Computed values

Within PBEsol ΔSCF on r2SCAN+rVV10 geometries, a Mo atom (in C5MoO5; bonded to 5 C, and to 2 Ta of the surface) of the adsorbed product of the step Mo(CO)6 → Mo(CO)5* + CO* on bare Ta(110) surface (coverage 0.81 × 10¹⁴ cm⁻²) (remark: not checked against measurements; the product may have lower forms; less sure for a transition metal in a compound) is found to have a Mo 3d5/2 core-level shift vs. Mo bonded to 6 C in gaseous molybdenum hexacarbonyl (adsorbate-free surface work function added) of -2.10 eV.
A Mo atom (bonded to 8 C, and to 4 W of the surface) of intact adsorbed Mo(C6H6)2 on bare W(110) surface (coverage 0.88 × 10¹⁴ cm⁻²) was studied in PBEsol ΔSCF on r2SCAN+rVV10 geometries (remark: not checked against measurements; partly dissociated, with a bond stretched by over 18%; less sure for a transition metal in a compound), where its XPS chemical shift of Mo 3d5/2 vs. Mo bonded to 12 C in Mo(C6H6)2(g) (adsorbate-free surface work function added) equals 0.15 eV.
Within PBEsol ΔSCF on r2SCAN+rVV10 geometries, a Mo atom (in ClMoO2; bonded to 2 O and Cl, and to 2 O of the surface) of reacted MoO2Cl2 (split into ClMoO2 (on Ga and O) and Cl (on Ga)) on clean (010) surface of β-Ga2O3 (coverage 0.73 × 10¹⁴ cm⁻²) (remark: not checked against measurements; the surface is metastable, as it has a lower form; other products may be lower; less sure, as electrons probably drifted into a level that the hole pulls down; less sure for a transition metal in a compound) is found to have a Mo 3d5/2 binding energy shift with respect to Mo bound to 2 O and 2 Cl atoms in gaseous MoO2Cl2 of -1.31 eV.
A Mo atom (in Cl4Mo; bonded to 4 Cl, and to 2 Ag of the surface) of the adsorbed product of the step MoCl5 → MoCl4* + Cl* on bare Ag(111) surface (coverage 0.87 × 10¹⁴ cm⁻²) was studied in PBEsol ΔSCF on r2SCAN+rVV10 geometries (remark: not checked against measurements; may be in another magnetic state; the product may have lower forms; less sure for a transition metal in a compound), where its Mo 3d5/2 core-level shift vs. Mo bonded to 6 C in gaseous molybdenum hexacarbonyl (adsorbate-free surface work function added) equals -2.97 eV.
A Mo atom (bonded to 6 F) of intact adsorbed MoF6 on F-terminated m-HfO2(-111) (18.3 F nm⁻²) (coverage 0.76 × 10¹⁴ cm⁻²) was studied in PBEsol ΔSCF on r2SCAN+rVV10 geometries (remark: not checked against measurements; the surface is metastable, as it has a lower form; a bond of the surface opens; less sure, as electrons probably drifted into a level that the hole pulls down; less sure for a transition metal in a compound), where its ΔE_B(Mo 3d5/2) relative to Mo bound to 6 F in MoF6(g) equals -1.17 eV.
Within PBEsol ΔSCF on r2SCAN+rVV10 geometries, a Mo atom (in C5MoO5; bonded to 5 C, and to Si and Ge of the surface) of reacted Mo(CO)6 (split into C5MoO5 (on Ge and Si) and CO (on Si)) on bare Si0.5Ge0.5(100) in the p(2×2) buckled-dimer reconstruction (coverage 0.82 × 10¹⁴ cm⁻²) (remark: not checked against measurements; one random arrangement of the alloy; other products may be lower; less sure for a transition metal in a compound) is found to have a Mo 3d5/2 chemical shift relative to Mo bonded to 6 C in gas-phase hexacarbonylmolybdenum(0) of -1.73 eV.